RPBE ΔSCF on r2SCAN+rVV10 geometries gives a surface W atom (bonded to 10 W, and to C of the adsorbate; level with the adsorbate-free surface's top heavy atom) beside intact adsorbed CF3COOH on clean W(110) surface (adsorption density 0.88 nm⁻²) (remark: its lab check passed, but had no case like this) a W 4f7/2 BE (vs. EF, one-point calibration to experiment) of 31.08 eV and a XPS chemical shift of W 4f7/2 from the substrate component of -0.31 eV.